First-principles data

## Si(111):H (one H per top Si atom) after exchange of 7.8 H per nm² for Br, one impact of a neutral 25 eV Ar atom, vertical incidence, aimed 0.1 Å from the highest Si, line passing 0.10 Å from an Br at z = +2.2 Å and 0.10 Å from an Si at z = 0 (z up from the top), slab 0 K, depth below the host's top atom, negative above
r2SCAN molecular dynamics results
remark: one trajectory, not a mean
instantaneous penetration depth of the projectile at 1.2 fs: -6.10 Å
instantaneous penetration depth of the projectile at 7.1 fs: -5.45 Å
instantaneous penetration depth of the projectile at 13 fs: -4.80 Å
instantaneous penetration depth of the projectile at 19.2 fs: -4.15 Å
instantaneous penetration depth of the projectile at 26.8 fs: -3.62 Å
instantaneous penetration depth of the projectile at 33.9 fs: -3.69 Å

## 4H-SiC(0001) with one H on each top Si atom, one impact of a neutral 25 eV Ar atom, vertical incidence, aimed 0.1 Å from the highest Si, line passing 0.10 Å from an H at z = +1.5 Å and 0.10 Å from an Si at z = 0 (z up from the top), slab 0 K, depth below the host's top atom, negative above
r2SCAN molecular dynamics results
remark: one trajectory, not a mean
instantaneous penetration depth of the projectile at 1.2 fs: -4.46 Å
instantaneous penetration depth of the projectile at 7.1 fs: -3.81 Å
instantaneous penetration depth of the projectile at 13 fs: -3.17 Å
instantaneous penetration depth of the projectile at 19 fs: -2.54 Å
instantaneous penetration depth of the projectile at 22.4 fs: -2.24 Å
instantaneous penetration depth of the projectile at 26.5 fs: -1.92 Å

## GaN(0001) with three Cl for every four top Ga atoms, one impact of a neutral 25 eV Ar atom, incident along the normal, aimed at a point 0.1 Å from the middle of the widest gap between the top atoms, trajectory axis 0.89 Å from Ga sitting 0.1 Å below the top and 0.96 Å from N sitting 0.7 Å below the top, slab temperature 0 K, depth below the host's uppermost atom (above it counts as negative)
r2SCAN molecular dynamics results
remark: one trajectory, not a mean
instantaneous penetration depth of the projectile at 1.2 fs: -4.77 Å
instantaneous penetration depth of the projectile at 7.1 fs: -4.12 Å
instantaneous penetration depth of the projectile at 13 fs: -3.47 Å
instantaneous penetration depth of the projectile at 19.1 fs: -2.83 Å
instantaneous penetration depth of the projectile at 25.6 fs: -2.18 Å
instantaneous penetration depth of the projectile at 32.5 fs: -1.54 Å

## bare Cu(111) surface, one impact of a neutral 50 eV Ar atom, 75° off-normal incidence, aimed along a line 1.68 Å from one top-layer Cu atom and 0.98 Å from another, substrate temperature 0 K, depths relative to the highest substrate atom, negative above it
r2SCAN molecular dynamics results
remark: one trajectory, not a mean
instantaneous penetration depth of the projectile at 145.8 fs: -4.25 Å

## (2×1)-O phase on Mo(110), with half a monolayer of O in threefold hollow sites, one impact of a neutral 35 eV Ar atom, 0° incidence, targeted 0.1 Å from the highest atom, which is O, passing 0.10 Å from O 1.1 Å over the top and 1.65 Å from Mo level with the top, 0 K slab, z positive into the surface from the host's highest atom
r2SCAN molecular dynamics results
remark: one trajectory, not a mean
instantaneous penetration depth of the projectile at 1 fs: -4.44 Å
instantaneous penetration depth of the projectile at 6 fs: -3.79 Å
instantaneous penetration depth of the projectile at 11 fs: -3.14 Å
instantaneous penetration depth of the projectile at 16.1 fs: -2.53 Å
instantaneous penetration depth of the projectile at 23.1 fs: -1.90 Å
instantaneous penetration depth of the projectile at 52.8 fs: -1.42 Å

## clean MgO(100) surface, one impact of a neutral 50 eV Ar atom, incident along the normal, aimed at a point 0.1 Å from the middle of the widest gap between the top atoms, on a line that passes 1.40 Å from O at the top and 1.45 Å from Mg at the top, slab at 0 K, depths below the host's highest atom, negative above it
r2SCAN molecular dynamics results
remark: one trajectory, not a mean
instantaneous penetration depth of the projectile at 22.9 fs: -0.54 Å
instantaneous penetration depth of the projectile at 30 fs: 0.08 Å
instantaneous penetration depth of the projectile at 109.2 fs: 1.80 Å
instantaneous penetration depth of the projectile at 213.6 fs: 1.12 Å
instantaneous penetration depth of the projectile at 360.5 fs: -0.27 Å
instantaneous penetration depth of the projectile at 486.5 fs: -0.14 Å

## fluorinated m-HfO₂(-111) (18.3 F nm⁻²) after 2.3 nm⁻² O → 2 F exchanges, one impact of a neutral 25 eV Ar atom, target at 0 K, bombarded at normal incidence, line of incidence 1.32 Å from F (1.0 Å above the surface) and 0.56 Å from Hf (0.5 Å deep), depth zero at the highest host atom, negative on the vacuum side
r2SCAN molecular dynamics results
remark: one trajectory, not a mean
instantaneous penetration depth of the projectile at 1.2 fs: -3.96 Å
instantaneous penetration depth of the projectile at 7.1 fs: -3.31 Å
instantaneous penetration depth of the projectile at 13 fs: -2.67 Å
instantaneous penetration depth of the projectile at 19 fs: -2.04 Å
instantaneous penetration depth of the projectile at 26.9 fs: -1.35 Å
instantaneous penetration depth of the projectile at 32.9 fs: -1.00 Å